[r²SCAN] β-Si₃N₄ (space group P6₃/m), vacancy–B complex (V_N–B_Si), nitrogen site having 3 silicon neighbours, mean distance 1.73 Å, excess of spin-up over spin-down worth 0 μB at charge +2 and 1 μB at charge +1 (remark: one charge is never the lowest (negative U); this method missed its lab check): transition level ε(2+/+) measured from the VBM = 0.82 eV, transition level ε(2+/+) measured down from the CBM = 4.17 eV
[PBEsol ΔSCF on r²SCAN+rVV10 geometries] bare (-111) surface of monoclinic HfO₂, O atom (bonded to C, and to Hf of the surface; O-C 1.17 Å, O-surface Hf 2.41 Å; one of 2 alike) of intact adsorbed W(CO)6, 0.76 nm⁻² coverage (remark: its lab check passed, but had no case like this): O 1s core ionization energy (relative to the vacuum level of the surface with no adsorbate, calibrated using one experimental peak) = 538.28 eV, binding energy offset of the oxygen 1s photoemission peak from the substrate's own peak = 2.63 eV
[r²SCAN on r²SCAN+rVV10 geometries] reduced-density amorphous SiO₂, one NO molecule (remark: not checked against measurements; the glass is a bond-switching model; the search can miss sites where the gas takes an electron or reacts): binding energy at the deepest site in the host (free gas as zero, negative if bound, median across 5 cells) = -0.13 eV
[r²SCAN with semicore states] amorphous Ga-Zn oxide (Ga:Zn = 1:1), O atom (bonded to 2 Ga and 2 Zn at 1.84 to 2.28 Å), defect-free, quenched sample 3 (remark: such values missed their lab check; a learned potential made the glass): nuclear quadrupole coupling constant C_Q of ¹⁷O = -2.47 MHz
[r²SCAN with semicore states] gallium zinc oxide (amorphous, 5 Ga per 1 Zn), O atom (bonded to 3 Ga at 1.86 to 1.93 Å) (the higher in coupling of 2 such), defect-free quenched configuration #7 (remark: such values missed their lab check; a learned potential made the glass): nuclear quadrupole coupling constant C_Q of ¹⁷O = 4.88 MHz
[optB88-vdW//rev-vdW-DF2] Si₂H₆* → 2 SiH₃* on N(CH₃)₂-precovered Mo(321) (3.6 N(CH₃)₂/nm²), slab area 1.11 × 10⁻¹⁴ cm² per cell (remark: the same calculation in rev-vdW-DF2 missed its lab check on clean surfaces' barriers; an adsorbed state may be short-lived; only a state on top of the layer, and a chemisorbed one may have been missed; it may split as it lands; the layer rearranges into a higher form than its reference, and a lower one may exist; getting through the layer probably has a higher barrier; only an estimate, as no saddle converged): activation energy from the adsorbed reactant = 0.36 eV
[r²SCAN ΔSCF on r²SCAN+rVV10 geometries] bare Ir(111) surface, Mo atom (in Cl2MoO; bonded to O and 2 Cl, and to 2 Ir of the surface) of the adsorbed product of the step MoO2Cl2 → MoOCl2* + O*, 0.98 nm⁻² coverage (remark: not checked against measurements; the product may have lower forms; less sure for a transition metal in a compound): work-function-corrected Mo 3d5/2 BE shift (adsorbate-free surface Φ added) relative to Mo coordinated by 2 O and 2 Cl in gas-phase MoO₂Cl₂ = -4.70 eV, Mo 3d5/2 core-level shift excluding final-state screening (vs. Mo coordinated to 2 O and 2 Cl in MoO₂Cl₂ gas, adsorbate-free substrate work function added) = -0.60 eV, final-state (screening) part of the Mo 3d5/2 shift (relative to Mo bonded to 2 O and 2 Cl in gaseous MoO2Cl2, after adding the adsorbate-free surface's work function) = -4.10 eV
[r²SCAN ΔSCF] indium gallium oxide (amorphous, 1 In per 5 Ga), Ga atom (neighbours O at 1.79, 1.85, 1.86 and 1.96 Å; nearest metal Ga at 2.90 Å; 1.8 Å from the defect) at an O vacancy (charge +2; the missing O was bonded to 3 Ga; nearest metals Ga at 1.8 Å, Ga at 2.0 Å, Ga at 2.3 Å, Ga at 2.5 Å and Ga at 3.2 Å) (remark: not checked against measurements; a learned potential made the glass; includes a lasting rearrangement of the glass; without the cell's charged background, about 0.2 eV higher per unit of positive charge): EB(Ga 2p) − ⟨EB(Ga 2p, defect-free film)⟩ = 0.50 eV
[r²SCAN] amorphous In-Zn oxide (In:Zn = 1:3), O atom (bonded to 4 Zn; 3.92 Å from the defect) at interstitial H (charge +1; as a hydroxyl; nearest metals Zn at 2.3 Å, Zn at 2.4 Å, In at 2.6 Å, In at 2.8 Å and In at 2.9 Å) (remark: not checked against measurements; a learned potential made the glass; without the cell's charged background, about 0.2 eV higher per unit of positive charge; with the core hole its sign may differ): O 1s binding energy shift in the initial-state approximation, relative to the O mean in the pristine film = 0.25 eV, O 1s binding energy shift without final-state effects, relative to the same atom in the absence of the defect = 0.02 eV
[TASK on r²SCAN geometries] GaAs (F-43m) with Ca on 1.56% of the Ga sites (3.4×10²⁰ cm⁻³), periodic array of neutral dopants, at the undoped r2SCAN lattice, no spin-orbit coupling (remark: not checked against measurements): Fermi level position below the valence band maximum of the undoped host at the same hole concentration with a jellium background = 0.151 eV
[B3LYP-D4/C-PCM] third intermediate in the aqueous cleavage of the Si-Si bond of SiH3-SiH3 (a cluster model of silicon) by F⁻, 2 further explicit waters, etchant at 1 mol/L, associative path; at this point: with the bond broken and a new group on the center: silicon–silicon separation along the bond to the leaving group = 4.144 Å
[rev-vdW-DF2] H/Si(100)-(2×1) at 1 ML coverage (one H on each dimerized Si), band of the N-C stretch of CH2 bonded to C and N (mixed with the N-C stretch of CH3 bonded to N; the higher in wavenumber of 2 such; 3 modes per cell) at the reacting site after the step Si-H* + Hf(NEtMe)4 → Si-Hf(NEtMe)3* + HNEtMe, computational cell 1.2 nm² in area (remark: not checked against measurements; the product may have lower forms): per-cell infrared absorption intensity for light polarized normal to the surface = 17 km/mol